Calculated properties

compound, space group, system, method, result
quartz-type GeO2, -, "Li atom occupying a Ge lattice site, 1/9 substitution", r2SCAN+rVV10, substitutional energy 6.8 eV
ScTiAl6, P4/mmm, "Ga substituting for Al (next to 8 Al, 2 Sc and 2 Ti), 1 in 24", LDA, average DOS within approximately ±0.4 eV of the Fermi level 0.419 states/eV per atom
RuSb, Pnma, "(010) surface, 3.8 Å film", PBEsol, work function φ 4.7 eV
V3FeGaSe8, R3m, "neutral Se vacancy (next to 1 Ga and 3 V), 26-atom cell", PBEsol+DMFT, maximum dynamically screened moment of a d shell in the paramagnetic state 2.390 μB; largest instantaneous d-shell magnetic moment 2.711 μB
Cu-Zn-Sn compound Cu4Zn8Sn, #12, "neutral Sn-on-Cu antisite, 26-atom cell, chemical potentials of the pure elements", r2SCAN, defect formation energy 1.9 eV
NiCu2Zn3, P-3m1, -, PET-OMat-S (machine-learned potential), C44 31.31 GPa; Voigt-Reuss-Hill Poisson ratio ν_VRH 0.382; longitudinal sound velocity vl (polycrystalline) 4.439 km s⁻¹; polycrystalline shear wave velocity 1.939 km s⁻¹; Debye characteristic temperature from elastic data 279.9 K
Sn6GeSi5, #6, "Al atom occupying a Si lattice site (site 3 of 5), 1/10 substitution", MACE-MPA-0 (machine-learned potential), substitutional energy 0.0 eV
hafnium zirconium titanium nitride Hf2ZrTiN4, #156, -, PET-OMAD-S (machine-learned potential), B0 248 GPa